{"formula": "S1 Se1 Sn2", "sg": "R-3m", "case": "(11-20) surface, 6.2 Å film", "xc": "DFT-PBE", "γ_surf [J/m2]": 0.49}
{"formula": "Al4 As4 In1 Sb1", "sg": "Imm2", "case": "(010) surface, 8.2 Å film", "xc": "MACE-MPA-0 (machine-learned potential)", "γ_surf [J/m2]": 0.54}
{"formula": "SiO2", "sg": "Pna21", "case": "(010) surface, 10.7 Å film", "experimental value": "SiO2 (amorphous): mean surface energy 0.26 J/m² (296 K, total surface energy, anhydrous, heat of solution)", "xc": "MACE-MPA-0 (machine-learned potential)", "γ_surf [J/m2]": 1.88}
{"formula": "Mg2AgZn", "sg": "Fm-3m", "case": "(110) surface, 9.4 Å film", "xc": "PET-OMat-S (machine-learned potential)", "γ_surf [J/m2]": 0.69}